DFT results

an SnS-type monolayer of GeSe, at -1% biaxial strain, relaxed from a polar start by r²SCAN+rVV10 (remark: not checked against measurements) -> shortest Ge–Se bond length for 5-coordinate Ge 2.53 angstrom, longest Ge–Se bond length (5-fold coordinated Ge) 3.39 angstrom